We ran TASK on r2SCAN geometries on Mn-substituted β-Ga₂O₃ (C2/m, Mn on Ga sites, Mn/(Mn+Ga) = 4.17 at.%, 1.6×10²¹ cm⁻³) (periodic array of neutral dopants, site beside 6 O, at the undoped r2SCAN lattice, site symmetry m, no spin-orbit coupling) (remark: not checked against measurements; another form is close in energy, and other methods may prefer it) and found that its calculated mean energy of the second-lowest majority-spin in-gap impurity band relative to the VBM is 1.72 eV, its calculated bottom of the second majority-spin impurity band from the bottom of the gap, above the valence-band edge is 1.65 eV, its calculated upper edge of the second-lowest majority-spin in-gap impurity band relative to the VBM is 1.78 eV, its filling fraction of the second-lowest in-gap impurity band in the majority-spin channel is 100 %, its share on Mn of the second-lowest majority-spin impurity band in the gap is 57 % and its 2nd-lowest majority-spin in-gap IB weight on Mn's neighbors is 36 %.

We ran LAK on r2SCAN geometries on hexagonal SiC (4H, P6₃mc) containing 7.6×10²⁰ V atoms/cm³ in place of 1.56% of the Si atoms (periodic array of neutral dopants, site beside 4 C (quasi-cubic), at the undoped r2SCAN lattice, site symmetry m, no spin-orbit coupling) (remark: not checked against measurements; another form is close in energy, and other methods may prefer it) and found that its calculated mean energy of the second-lowest majority-spin in-gap impurity band relative to the VBM is 2.02 eV, its calculated bottom of the second majority-spin impurity band from the bottom of the gap, above the valence-band edge is 1.98 eV, its calculated upper edge of the second-lowest majority-spin in-gap impurity band relative to the VBM is 2.05 eV, its filling fraction of the second-lowest in-gap impurity band in the majority-spin channel is 0.0 %, its share on V of the second-lowest majority-spin impurity band in the gap is 86 % and its 2nd-lowest majority-spin in-gap IB weight on V's neighbors is 3 %.

When 3C-SiC (F-43m) with O on 1.56% of the Si sites (7.6×10²⁰ cm⁻³) (periodic array of neutral dopants, at the undoped r2SCAN lattice, site symmetry mm2, no spin-orbit coupling) is calculated with LAK on r2SCAN geometries (remark: not checked against measurements), the calculated mean energy of the second-lowest majority-spin in-gap impurity band relative to the VBM is 0.60 eV, the calculated bottom of the second majority-spin impurity band from the bottom of the gap, above the valence-band edge is 0.54 eV, the calculated upper edge of the second-lowest majority-spin in-gap impurity band relative to the VBM is 0.74 eV, the filling fraction of the second-lowest in-gap impurity band in the majority-spin channel is 100 %, the share on O of the second-lowest majority-spin impurity band in the gap is 23 % and the 2nd-lowest majority-spin in-gap IB weight on O's neighbors is 44 %.

When BAs (F-43m) with 3.12% of the As atoms replaced by O (1.1×10²¹ cm⁻³) (periodic array of neutral dopants, at the undoped r2SCAN lattice, site symmetry mm2, no spin-orbit coupling) is calculated with TASK on r2SCAN geometries (remark: not checked against measurements; another form is close in energy, and other methods may prefer it), the calculated mean energy of the second-lowest majority-spin in-gap impurity band relative to the VBM is 0.82 eV, the calculated bottom of the second majority-spin impurity band from the bottom of the gap, above the valence-band edge is 0.62 eV, the calculated upper edge of the second-lowest majority-spin in-gap impurity band relative to the VBM is 1.02 eV, the filling fraction of the second-lowest in-gap impurity band in the majority-spin channel is 0.0 %, the share on O of the second-lowest majority-spin impurity band in the gap is 3 % and the 2nd-lowest majority-spin in-gap IB weight on O's neighbors is 50 %.